formula  system  functional  remark  result
acid-promoted Si-O bond cleavage of Si(CF3)(OH)2-OSiH3 by H3O⁺ in aqueous solution, a cluster model for low-k dielectrics and silane monolayers  3 additional explicit waters, etchant concentration 1 mol/L, associative mechanism, alternative to the lowest-energy path located  LC-ωPBE-D3(BJ)/SMD//B3LYP-D4  this method missed its lab check; probably too high, as the hydronium must stay beside the bond  activation free energy at 25 °C (largest rise from the reactants or any earlier minimum) 87.6 kJ/mol
the aqueous cleavage of the W-O bond of WO2(OH)-OWO2OH (a cluster model of WO3) by acid hydrolysis with H3O⁺  6 further explicit waters, etchant at 1 mol/L, hydrolysis  PBE0-D3(BJ)/SMD//B3LYP-D4  this method missed its lab check; the metal has fewer neighbors than in many solids, so may react far more easily than its film; the metal may hold too few waters; ωB97M-V's barriers on metals are below measured ones; forms with a further bridge, which can be much lower, were left out  activation free energy at 25 °C (largest rise from the reactants or any earlier minimum) 50.6 kJ/mol; log10 of the reaction rate per bond in 1/s from the Eyring equation at 25 °C with 1 M etchant 3.9
oxidation of the Si–Si bond in the silicon cluster model SiF3-SiH3 by ClO⁻ in aqueous solution  3 addl. explicit H2O, 1 M etchant, alt. path (not lowest found), stepwise oxidation  ωB97M-V/C-PCM//B3LYP-D4  this method missed its lab check; rough, as a constrained structure stands in for a saddle; only the oxidant's O transfer was searched, and its Cl transfer may be much faster  activation free energy at 25 °C (largest rise from the reactants or any earlier minimum) 63.7 kJ/mol
aqueous cleavage of the Si-O bond of Si(CH=CH2)(CH3)2-OSiH3 (a cluster model of a silylated oxide or low-k film) by OH⁻  3 extra explicit H2O, [etchant] = 1 M, associative pathway  ωB97M-V/SMD//B3LYP-D4  this method missed its lab check  activation free energy at 25 °C (largest rise from the reactants or any earlier minimum) 63.4 kJ/mol; log10 of the reaction rate per bond in 1/s from the Eyring equation at 25 °C with 1 M etchant 1.7; log_10 of the per-bond second-order Eyring rate constant (M⁻¹ s⁻¹) at 25 °C in the dilute limit 1.7
Si–Si scission by aqueous N(CH3)4⁺/OH⁻ in Si(SiH3)3-SiH3 (Si cluster model)  associative route in 1 M pre-associated etchant with 3 extra explicit solvent waters  ωB97M-V/SMD//B3LYP-D4  this method missed its lab check  activation free energy at 25 °C (largest rise from the reactants or any earlier minimum) 59.4 kJ/mol; log10 of the per-bond transition state theory rate in s⁻¹ at 25 °C with 1 M preformed etchant complex 2.4
Si–N bond cleavage in Si(NH2)F2-NHSiH3 (a silicon nitride cluster model) by OH⁻ with N(CH3)4⁺ in aqueous solution  associative route in 1 M pre-associated etchant with 3 extra explicit solvent waters  ωB97M-V/SMD//B3LYP-D4  this method missed its lab check; ωB97M-V's Si-N barriers are far below those from measured etch rates  activation free energy at 25 °C (largest rise from the reactants or any earlier minimum) 61.1 kJ/mol; log10 of the per-bond transition state theory rate in s⁻¹ at 25 °C with 1 M preformed etchant complex 2.1
aqueous-phase oxidation of Si(OH)F-Si at its Si-Si bond (edge site, H-passivated Si10 cluster, (100) model) by H2O2 with HF  3 additional explicit water molecules, 1 M preassociated etchant, stepwise oxidation  r²SCAN-D4/SMD//B3LYP-D4  this method missed its lab check  activation free energy at 25 °C (largest rise from the reactants or any earlier minimum) 45.0 kJ/mol; log10 of the per-bond transition state theory rate in s⁻¹ at 25 °C with 1 M preformed etchant complex 4.9
reaction in water of the HF2⁻ anion with the silicon nitride model compound Si(NH2)2(OH)-NHSiH3 to break the Si–N bond  no additional explicit waters, 1 M etchant, associative alternative to the lowest path found  r²SCAN-D4/SMD//B3LYP-D4  this method missed its lab check; with so few waters the barrier may be far off; ωB97M-V's Si-N barriers are far below those from measured etch rates  activation free energy at 25 °C (largest rise from the reactants or any earlier minimum) 91.5 kJ/mol
aqueous oxidation of the Si-H bond of SiH3-H by peracetic acid with HF  +3 explicit H2O, [preassociated etchant] = 1 M, one-step oxidation  DLPNO-CCSD(T)/CBS//B3LYP-D4 plus ωB97M-V/SMD solvation  this method missed its lab check  activation free energy at 25 °C (largest rise from the reactants or any earlier minimum) 136.4 kJ/mol; log10 of the per-bond transition state theory rate in s⁻¹ at 25 °C with 1 M preformed etchant complex -11.1
the aqueous cleavage of the Al-As bond of AlCl2(H2O)-AsH2 (a cluster model of AlAs) by OH⁻  3 further explicit waters, etchant at 1 mol/L, an alternative to the lowest path found, hydrolysis  PBE0-D3(BJ)/SMD//B3LYP-D4  this method missed its lab check; the metal has fewer neighbors than in many solids, so may react far more easily than its film; the metal may hold too few waters; ωB97M-V's barriers on metals are below measured ones  activation free energy at 25 °C (largest rise from the reactants or any earlier minimum) 56.0 kJ/mol
reaction in water of the H2F3⁻ anion with the silicon nitride model compound Si(OH)2F-NHSiH3 to break the Si–N bond  3 additional explicit waters, etchant concentration 1 mol/L, associative mechanism, alternative to the lowest-energy path located  ωB97M-V/C-PCM//B3LYP-D4  this method missed its lab check; ωB97M-V's Si-N barriers are far below those from measured etch rates  activation free energy at 25 °C (largest rise from the reactants or any earlier minimum) 55.6 kJ/mol
the aqueous cleavage of the Si-O bond of Si-OH at a corner of the cube Si8O12, whose other corners bear H (a cluster model of SiO2) by water  3 further explicit waters, in pure water, associative path  ωB97M-V/SMD//B3LYP-D4  this method missed its lab check  activation free energy at 25 °C (largest rise from the reactants or any earlier minimum) 97.5 kJ/mol; log10 of the reaction rate per bond in 1/s from the Eyring equation for pure water at 25 °C -4.3